Computed values

Formula & Space group & Case & Method & Remark & ⁹¹Zr isotropic hyperfine coupling constant [MHz] \\
\hline
m-zirconium dioxide & - & vanadium dopant on a Zr site, charge +2, spin 1/2, about C1 symmetry, nucleus: Zr with 7 O at 2.03 to 2.23 Å, 2.22 Å from the atom with the most spin & HSE06 & hardly checked against measurements for such a metal; a lower, rearranged state exists; the isotropic part is numerically unsure by about 3 MHz; the isotropic part lacks core polarization & 9.84 \\
HfZrO$_{4}$ (HZO) & Pc, #7 & H–Y complex ($\mathrm{H_{i}}$–$\mathrm{Y_{Hf}}$), polar orthorhombic phase, Hf and Zr in alternate (001) planes, charge +1, spin 1/2, about C1 symmetry, nucleus: Zr with 7 O at 2.09 to 2.27 Å, 2.11 Å from the atom with the most spin & DD-PBE0 on HSE06 geometries & the isotropic part is numerically unsure by about 3 MHz; the isotropic part lacks core polarization & 10.0 \\
zircon (ZrSiO$_{4}$) & - & Al dopant on a Si site, charge 0, spin 1/2, about Cs symmetry, nucleus: Zr with 8 O at 2.10 to 2.36 Å, 2.36 Å from the atom with the most spin & r2SCAN on HSE06 geometries & a lower, rearranged state exists; the isotropic part is numerically unsure by about 3 MHz; the isotropic part lacks core polarization; in a test radical the isotropic part was over 25% off the all-electron value & 5.45 \\
wurtzite AlN & P63mc & Be on Al's site next to Zr on Al's site, charge +1, spin 1/2, about C1 symmetry, nucleus: Zr with 5 N at 2.02 to 2.90 Å, part of the defect, 3.79 Å from the atom with the most spin & r2SCAN on HSE06 geometries & the isotropic part is numerically unsure by about 3 MHz; the isotropic part lacks core polarization; in a test radical the isotropic part was over 25% off the all-electron value & 0.31 \\